LuCO3(OH) (C2/m, No. 12) / r2SCAN+D4 / E_form -2.18 eV per atom
NiBa2H6 (Fm-3m, No. 225) / DFT-LDA / E_form -0.59 eV per atom